When a two-dimensional crystal of AgP2BiSe6 (under an in-plane biaxial strain of -1.5%) is calculated with DFT-PBE, the mean NN distance is 2.340 Å, the z_max − z_min of the atomic positions is 3.622 Å, the shortest Se nearest-neighbour distance is 2.203 Å and the maximum distance from Se to its first-shell neighbors is 2.217 Å.